First-principles data

Within SOGGA11, PdCo$_3$V$_2$ in C2 is found to have a density of states within about 0.2 eV of the Fermi energy of 1.518 states/eV per atom, a spin polarisation of the electronic states near the Fermi level of -34.71 % and a largest local magnetic moment (spin contribution) of 0.978 μ_B.

orthorhombic SnAg$_3$ ((100) in-plane biaxial strain of +1%) was studied in DFT (PBEsol), where its density of states within about 0.2 eV of the Fermi energy equals 0.284 states/eV per atom, its E$_{strained}$ − E$_{unstrained}$ equals 1.385 meV atom⁻¹ and its average in-plane stress (tensile positive) equals 1.188 GPa.

Within HSE06 hybrid DFT, WNb5Al2 in P-4m2 is found to have a density of states within about 0.2 eV of the Fermi energy of 0.774 states/eV per atom.

CoMn$_4$Nb in F-43m was studied in DFT (PBEsol), where its density of states within about 0.2 eV of the Fermi energy equals 0.852 states/eV per atom, its spin polarisation of the electronic states near the Fermi level equals 1.15 %, its G$_{VRH}$ equals 112.0 GPa, its aggregate Young's modulus Y (VRH) equals 293.9 GPa, its C$_{11}$ equals 396.6 GPa and its C$_{12}$ equals 192.6 GPa.

Within optB88-vdW, dimanganese phosphide in P6$_3$/mmc is found to have a density of states within about 0.2 eV of the Fermi energy of 0.807 states/eV per atom.

Within r2SCAN meta-GGA, vanadium(III) sulfide in R-3c (remark: doubtful: the average over energy may be far from the value at the Fermi level itself, and can even change the other way) is found to have a density of states within about 0.2 eV of the Fermi energy of 0.614 states/eV per atom.

Within DFT (PBEsol), hcp nickel is found to have a density of states within about 0.2 eV of the Fermi energy of 1.981 states/eV per atom, an average electron speed at the Fermi level of 2.149 10⁵ m/s, a spin polarisation of the electronic states near the Fermi level of -83.06 % and a largest local magnetic moment (spin contribution) of 0.649 μ_B. Measurements on Ni (fcc, Fm-3m) find an ordered moment of 0.6 μB (for Ni, 0 K, neutron diffraction).

Al$_3$CuRh$_4$ in R-3m (+0.5% axial strain in the [1-100] direction) was studied in DFT (PBEsol), where its density of states within about 0.2 eV of the Fermi energy equals 0.368 states/eV per atom, its E$_{strained}$ − E$_{unstrained}$ equals 0.267 meV atom⁻¹ and its uniaxial stress (tension positive) equals 1.361 GPa.

Within SCAN+rVV10, Sn$_2$TaSSe$_5$ in P3m1 is found to have a density of states within about 0.2 eV of the Fermi energy of 0.268 states/eV per atom.

Within DFT-LDA, scandium dioxide in Fm-3m is found to have a density of states within about 0.2 eV of the Fermi energy of 0.995 states/eV per atom, an average electron speed at the Fermi level of 2.885 10⁵ m/s and a ΔE relative to C2/m of 350.3 meV atom⁻¹.

Within HSE06 hybrid DFT, AlPd$_5$ in Cmmm is found to have a density of states within about 0.2 eV of the Fermi energy of 0.463 states/eV per atom.

Within mTASK, CrCl$_6$ in P-31m is found to have a density of states within about 0.2 eV of the Fermi energy of 0.739 states/eV per atom and a largest local magnetic moment (spin contribution) of 2.789 μ_B.

Within DFT (PBEsol), SnV in P6/mmm is found to have a density of states within about 0.2 eV of the Fermi energy of 0.820 states/eV per atom.

CrB-type scandium monosilicide in Cmcm (under an applied pressure of 8 GPa) was studied in HSEsol, where its density of states within about 0.2 eV of the Fermi energy equals 0.362 states/eV per atom and its average electron speed at the Fermi level equals 6.327 10⁵ m/s.

Within r2SCAN-L, Pt$_5$Rh in P4/mmm ((001) in-plane biaxial strain of +3%) is found to have a density of states within about 0.2 eV of the Fermi energy of 1.871 states/eV per atom.

Within DFT (PBEsol), Sb$_2$O$_2$Te in I4/mmm is found to have a density of states within about 0.2 eV of the Fermi energy of 0.100 states/eV per atom, a G$_{VRH}$ of 33.04 GPa, an aggregate Young's modulus Y (VRH) of 87.65 GPa, a C$_{11}$ of 148.1 GPa, a C$_{12}$ of 89.96 GPa and a C$_{13}$ of 53.83 GPa.

IrNi in Pm-3m was studied in revTPSS, where its density of states within about 0.2 eV of the Fermi energy equals 1.152 states/eV per atom and its average electron speed at the Fermi level equals 4.083 10⁵ m/s.

Within r2SCAN-L, ZrGa2-type Al$_2$Ti (under an applied pressure of 4.5 GPa) is found to have a density of states within about 0.2 eV of the Fermi energy of 0.416 states/eV per atom.

hexagonal tricobalt nitride was studied in EV93, where its density of states within about 0.2 eV of the Fermi energy equals 1.123 states/eV per atom, its spin polarisation of the electronic states near the Fermi level equals -55.33 % and its largest local magnetic moment (spin contribution) equals 1.033 μ_B.

Within GAM, Cd$_2$Cu$_2$Pd in R-3m is found to have a density of states within about 0.2 eV of the Fermi energy of 0.323 states/eV per atom.

lutetium monotelluride in P6$_3$/mmc was studied in BEEF-vdW, where its density of states within about 0.2 eV of the Fermi energy equals 0.395 states/eV per atom.

Within LAK, ruthenium monosilicide in Pmmn is found to have a density of states within about 0.2 eV of the Fermi energy of 0.430 states/eV per atom and an average electron speed at the Fermi level of 4.079 10⁵ m/s.

PdHfSb in P-62m ((0001) in-plane biaxial strain of +1%) was studied in DFT (PBEsol), where its density of states within about 0.2 eV of the Fermi energy equals 0.742 states/eV per atom, its E$_{strained}$ − E$_{unstrained}$ equals 1.551 meV atom⁻¹ and its average in-plane stress (tensile positive) equals 1.433 GPa.

Within DFT (PBEsol), AuPdV$_2$ in P4/mmm (at the lattice parameters of V$_2$PdCu) is found to have a density of states within about 0.2 eV of the Fermi energy of 0.889 states/eV per atom, an average electron speed at the Fermi level of 3.504 10⁵ m/s, a G$_{VRH}$ of 134.8 GPa, an aggregate Young's modulus Y (VRH) of 356.7 GPa, a C$_{11}$ of 438.4 GPa and a C$_{12}$ of 354.0 GPa.